Computed values

formula, symmetry, system, functional, remark, result
bare Nb(110), -, "ordered monolayer of the carboxylic acid C9H18O2 (R-COOH → RCOO* + ½ H2, R = octyl), 4.34 molecules per nm², 1 per cell", BEEF-vdW on rev-vdW-DF2 geometries, "not checked against measurements; a carboxylate has bent over, and binds through its carbon too", SAM formation energy per molecule vs the unfunctionalized surface and gas-phase precursor (negative if exothermic) -3.12 eV
amorphous Ga-Zn oxide (Ga:Zn = 1:1), -, "Ga atom (with a share of the trapped electrons; neighbours O at 1.87, 1.90 and 1.92 Å; nearest metal Zn at 2.32 Å; 4.51 Å from the defect) at interstitial H (charge -1; as a hydroxyl; nearest metals Zn at 2.3 Å, Zn at 2.4 Å, Ga at 2.6 Å, Zn at 2.9 Å and Ga at 2.9 Å)", HSE06 on r2SCAN geometries, such values missed their lab check; a learned potential made the glass; metals trap two of the electrons; includes a lasting rearrangement of the glass, ⁷¹Ga quadrupole coupling C_Q (eQV_zz/h) -26.7 MHz; electric field gradient asymmetry parameter 0.48
H_i in a-In-Hf-O (In:Hf = 5:1), -, 155-atom sample no. 2, HSE06 + transition-state theory with r2SCAN prefactors, "a learned potential made the glass; the activation energy is too high, to judge by measurements on In-Ga-Zn oxides", lg(D / cm² s⁻¹) at 100 °C for q = +1 -16.6; lg(D / cm² s⁻¹) at 200 °C for q = +1 -13.4; lg(D / cm² s⁻¹) at 300 °C for q = +1 -11.3; lg(D / cm² s⁻¹) at 400 °C for q = +1 -9.8
cubic AlAs, -, "silicon incorporated on the aluminum sublattice adjacent to silicon incorporated on the aluminum sublattice (Si_Al–Si_Al), charge 0, atom: Si with 4 As at 2.34 to 2.41 Å, part of the defect", PBEsol ΔSCF on r2SCAN geometries, such values missed their lab check; one k-point can split like atoms by about 0.3 eV; the frozen core may make Si's shifts 10 to 20% too large, Si 2p XPS chemical shift vs. Si on the Al site (q = +1) -0.50 eV
amorphous InGaZnO4 (cooled at 3 K/ps), -, "O atom (bonded to 1 In, 1 Ga and 1 Zn; 2.60 Å from the defect) at an O vacancy holding one H (charge +1; as H on metal; the missing O was bonded to 1 In, 1 Ga and 1 Zn; nearest metals Zn at 1.8 Å, In at 2.0 Å, Ga at 2.5 Å, Ga at 3.3 Å and In at 3.7 Å)", r²SCAN, "not checked against measurements; a learned potential made the glass; without the cell's charged background, about 0.2 eV higher per unit of positive charge; with the core hole its sign may differ", O 1s BE shift (initial state only) vs. mean O BE of the defect-free film -0.19 eV; change in the atom's initial-state O 1s binding energy on introducing the defect -0.01 eV
cubic Sc2O3, -, "interstitial tin (Sn_i) diffusion, path: the lowest for long-range travel, charge +4", r²SCAN, a rival form or path lies close; not checked against measurements, "lowest eigenvalue of the saddle-point elastic dipole tensor relative to the orientation-averaged ground state (positive for lattice expansion) 4.9 eV; ΔP2 (ΔP1 ≤ ΔP2 ≤ ΔP3), principal values of the saddle-point elastic dipole minus the orientation-averaged ground-state dipole, positive = expansive 11.9 eV; largest eigenvalue of ΔPij = Pij(saddle) − ⟨Pij(ground state)⟩ averaged over orientations (positive for lattice expansion) 16.3 eV"
polar orthorhombic ZrO2 (space group Pca2_1) with 6.25% of the cations replaced by Y and 3.12% of the anions replaced by H, -, "stress-free, one quasi-random Zr30Y2O62H2 cell", r2SCAN+rVV10, -, volume per cation 34.16 Å³; mean polar shift of the anions from ideal fluorite positions 0.278 Å
substitutional Sb on the Si site at the Si-terminated NiSi2(111)/Ta-terminated WC-type TaN(0001) coincidence interface, -, "one solute atom per 0.88 nm², matched at 7:12 surface cells, rotated by 10.9°, TaN strained by -1% and -1%", PBEsol, "not checked against measurements; an idealized interface, with no sites tried inside the TaN", "E_seg,min (from a substitutional site in bulk NiSi2, negative if bound) -0.80 eV"
Si(100)-(2×1) passivated with one Br per dimer atom (two per dimer), -, "etch step (*Si)2SiBr2 → the surface without it + SiBr2(g) (SiBr2 leaving; once the site has reacted with 1 Br2), 1.18 nm² cell", HSE06-D3(BJ)//r2SCAN+rVV10, not checked against measurements; includes the strain of a crowded layer; one ligand starts as a bridge to another atom; other bonds change too, "energy of reaction to the adsorbed products, desorption energy not included 0.61 eV"
"atomic S on a single HfS2 sheet (1T polytype, isolated adatom)", -, -, rev-vdW-DF2, not checked against measurements, adsorption energy relative to the free atom (negative = bound) -2.250 eV
"bare α-quartz SiO2(0001), closed by siloxane bridges", -, "one impact of a neutral 25 eV Kr atom, incident along the normal, aimed at a point 0.1 Å from the highest Si atom, on a line that passes 1.57 Å from O at the top and 1.51 Å from O 0.1 Å below the top, slab at 0 K, depths below the host's highest atom, negative above it", r2SCAN molecular dynamics, "one trajectory, not a mean", nearest-neighbor distance of the projectile at t = 106.8 fs 2.81 Å; nearest-neighbor distance of the projectile at t = 147.7 fs 3.58 Å
Ga-site-doped GaAs (F-43m) with 3.4×10²⁰ Hg atoms per cm³ (1.56% of that sublattice), -, "periodic array of neutral dopants, at the undoped r2SCAN lattice, no spin-orbit coupling", r²SCAN, not checked against measurements, depth of the Fermi level below the VBM 0.133 eV; energy difference between the conduction band edge and the Fermi level (Ec − EF) 0.976 eV
the reactant complex of the gas-phase protolysis TaI5 + (CH3)3CNH2 → Ta((CH3)3CNH)I4 + HI, -, singlet, PBE0-D3(BJ)//ωB97X-D3(BJ), not checked against measurements, ΔH_298 with respect to the isolated reactants -108.9 kJ/mol
"initially bare Rh(100), after adsorbing 20.9 H per nm²", -, "removal of one surface atom as Rh(g), 1.15 nm² cell", rev-vdW-DF2//r2SCAN+rVV10, not checked against measurements; an upper bound; r2SCAN+rVV10's magnetism here may be an artefact, "lowest removal energy found among the sites, with any ligands supplied by the surface 7.78 eV"
beta-Si3N4, "P6_3/m, #176", "carbon incorporated on the nitrogen sublattice adjacent to a vacant nitrogen site (C_N–Va_N), on the N site with 3 Si neighbours at a mean 1.74 Å and the N site with 3 Si neighbours at a mean 1.74 Å, net spin 1 μB at charge -1 and 0 μB at charge -2, in a metastable form at charge -1", HISS, the pair isn't bound at some charges; such values missed their lab check, "Franck–Condon relaxation energy in charge state -1 after a vertical transition from charge state -2 1.04 eV; Huang–Rhys factor on the q = -1 potential energy surface, starting from the q = -2 structure 23; effective phonon energy ħΩ in charge state -1, along the -1/-2 configuration coordinate 39 meV; Franck–Condon relaxation energy in charge state -2 after a vertical transition from charge state -1 1.07 eV; Huang–Rhys factor on the q = -2 potential energy surface, starting from the q = -1 structure 20; effective phonon energy ħΩ in charge state -2, along the -1/-2 configuration coordinate 46 meV"
5-layer stack of InSe in AbbA CaaC AbbA BccB CaaC stacking, -, "sites lettered from the bottom, anions in capitals", LDA, not checked against measurements, lattice parameter fixed to that of the isolated monolayer 3.951 Å; potential step (top vacuum minus bottom vacuum) -19.1 mV; perpendicular 2D polarization P⊥ (positive from bottom to top) -0.169 pC/m
Zn-site-doped ZnTe (F-43m) with 5.6×10²⁰ Na atoms per cm³ (3.12% of that sublattice), -, "periodic array of neutral dopants, at the undoped r2SCAN+rVV10 lattice, no spin-orbit coupling", r²SCAN, the same calculation in HSE06 missed its lab check, theoretical ΔEg on doping (host-like band edges) -0.008 eV
amorphous In-Ga-O with In:Ga = 3:1, -, "In atom (bonded to 6 O; 3.12 Å from the defect) at interstitial H (charge -1; as H on metal; nearest metals In at 1.8 Å, In at 2.0 Å, Ga at 2.9 Å, In at 3.1 Å and In at 3.3 Å)", r²SCAN, "not checked against measurements; a learned potential made the glass; usually not the lowest form at this charge; without the cell's charged background, about 0.2 eV higher per unit of positive charge; with the core hole its sign may differ", In 1s BE shift (initial state only) vs. mean In BE of the defect-free film -0.13 eV; change in the atom's initial-state In 1s binding energy on introducing the defect -0.30 eV
bare Ta(110) slab, -, "O atom (bonded to 3 Ta of the surface; one of 2 alike) of reacted O2 (split into 2 × O (on Ta)), coverage 0.81 per nm²", RPBE ΔSCF on r2SCAN+rVV10 geometries, not checked against measurements; other products may be lower, EB(O 1s) + Φ(adsorbate-free surface) − EB(O 1s of O bonded to 2 H in gas-phase H2O) -4.62 eV
elementary step SiH2OCH3* → SiHOCH3* + H* on the Si-terminated (210) surface of HfSi (cell with b < c < a), -, -, RPBE//rev-vdW-DF2, not checked against measurements, energy of reaction with all species adsorbed separately 0.14 eV
HfO2 (polar orthorhombic Pca2₁) doped with Ca on 6.25% of the cation sublattice and charge-balanced by vacancies on 3.12% of O sites, -, "clamped to the polar phase's (001) plane at -2% biaxial strain, in its own lowest orientation, one quasi-random Hf30Ca2O62 cell", LDA, not checked against measurements, ΔE relative to the polar Pca2_1 film -25.3 meV per formula unit
orthorhombic Si2CN4, "Aea2, #41", iron in an interstitial position (Fe_i), DD-RSH-CAM, -, "d_min(Fe–N), q = +3 2.04 Å; d_min(Fe–N), q = +2 2.14 Å; d_min(Fe–N), q = +1 2.03 Å; d_min(Fe–C), q = -1 2.03 Å; d_min(Fe–C), q = -3 2.01 Å; d_min(Fe–C), q = -4 2.05 Å"
gas-phase conversion of Rh(OH)2Cl to Rh(OH)3 via protonolysis by H2O with release of HCl, -, -, ωB97X-D3(BJ), -, reaction entropy change ΔS at 298 K and a pressure of 1 bar -22.7 J/(mol K); zero-point energy correction to the reaction enthalpy -4.1 kJ/mol
interstitial H near the interface of ZrO2/SiO2 on Si(001), -, "0.4 Å into the amorphous ZrO2 from interface 2, the first interface of SiO2 with ZrO2, bonded to 1 O at charge +1, bonded to 2 Zr at charge -1, Fermi level at the VBM of Si, against H2 molecules", r²SCAN, "one site in one model; the H stays a proton, with its electrons on the stack's own atoms; not checked against measurements", defect formation energy E_f for q = 0 1.22 eV
amorphous phase of In-Ga-Zn-O with 1:4:1 cation stoichiometry, -, "Ga atom (bonded to 4 O; 3.08 Å from the defect) at an O vacancy with one H 2.0 Å away (charge -1; as H on metal; the missing O was bonded to 1 In and 2 Ga; the metals nearest to the vacant site are Ga at 1.5 Å, In at 1.6 Å, Ga at 2.3 Å, Ga at 3.3 Å and Zn at 3.6 Å)", r²SCAN, "not checked against measurements; a learned potential made the glass; metals trap two of the electrons, and in HSE06 such forms are almost never as stable as charge +1; without the cell's charged background, about 0.2 eV higher per unit of positive charge; with the core hole its sign may differ", Ga 1s BE shift (initial state only) vs. mean Ga BE of the defect-free film 0.05 eV; change in the atom's initial-state Ga 1s binding energy on introducing the defect 0.03 eV
tetragonal TaAs, "I4_1md, #109", "free-standing [100] NW (diameter 1.86 nm), 54 atoms per repeat, as Ta27As27", RPBE on rescaled r2SCAN geometries, partly reconstructed from the ideal cut, highest atom-resolved magnetic moment 0.52 μ_B; lowest site magnetic moment (largest moment taken as positive) -0.04 μ_B; sum of local magnetic moments per 54-atom cell 1.06 μ_B
ordered Hf0.5Zr0.5O2, "Pc, #7", "fluorine incorporated on the oxygen sublattice adjacent to yttrium incorporated on the hafnium sublattice (F_O–Y_Hf), polar orthorhombic phase, Hf and Zr in alternate (001) planes, charge +1, spin 1/2, on the O site with 2 Hf and 1 Zr at a mean 2.11 Å, about C1 symmetry, nucleus: O with 2 Zr at 2.09 to 2.16 Å and 1 Hf at 2.16 Å, 2.73 Å from the atom with the most spin", HSE06, "a lower, rearranged state exists", ¹⁷O A-tensor eigenvalue of smallest magnitude 0.11 MHz; ¹⁷O principal hyperfine coupling constant (middle by magnitude) -0.14 MHz; oxygen-17 hyperfine interaction tensor eigenvalue farthest from zero -19.3 MHz; core correction A1c to the ¹⁷O Fermi-contact hyperfine coupling 5.35 MHz
amorphous Al2O3 on amorphous In3GaZn2O8, -, added F atom (bonded to 2 Al at 1.78 to 1.87 Å with an angle of 132°; 1.8 Å into the amorphous Al2O3 from the interface) at an O vacancy with added F (charge +1; 1.8 Å into the amorphous Al2O3 from the interface) in a stack, HSE06, one small model of the interface; includes a wider rearrangement of the stack, ground-state IAO charge of F -0.48 e
2H-MoSe2, "P6_3/mmc, #194", bismuth incorporated on the molybdenum sublattice (Bi_Mo), r2SCAN+rVV10 with HSE06 band edges, "not converged with the cell's size; spin-orbit coupling matters here, and is left out; this method missed its lab check", (0/-) level relative to the valence band maximum 0.50 eV; (0/-) level's depth below the conduction band minimum 0.89 eV
amorphous Ga-Zn-O with Ga:Zn = 5:1, -, "Ga atom (neighbours O at 1.87, 1.95, 2.00 and 2.02 Å; H at 1.69 Å; nearest metal Ga at 2.99 Å; 1.69 Å from the defect) at an O vacancy holding two H (charge 0; as two H on metals; the missing O was bonded to 2 Ga and 1 Zn; nearest metals Ga at 1.7 Å, Ga at 1.9 Å, Zn at 2.0 Å, Ga at 3.0 Å and Ga at 3.2 Å)", r2SCAN ΔSCF, not checked against measurements; a learned potential made the glass, ΔEB(Ga 2p) with respect to the pristine-film Ga average -0.37 eV
amorphous phase of In-Ga-Zn-O with 1:3:6 cation stoichiometry, -, "Ga atom (bonded to 4 O; 2.39 Å from the defect) at an O vacancy holding one H (charge +1; as H on metal; the missing O was bonded to 2 Ga and 2 Zn; nearest metals Zn at 1.8 Å, Ga at 1.9 Å, Ga at 2.4 Å, Zn at 2.4 Å and Ga at 3.5 Å)", r²SCAN, "such values missed their lab check; a learned potential made the glass; the sign means little, as η is near 1", ⁷¹Ga quadrupole coupling C_Q (eQV_zz/h) -25.5 MHz; electric field gradient asymmetry parameter 0.90
hexagonal Ru, "P6_3/mmc, #194", "random substitution of ruthenium by platinum, 3.1 per 100 lattice sites", r2SCAN on PBEsol geometries, -, approx. Ru share of PDOS(EF) 98 %; approx. Pt share of PDOS(EF) 2 %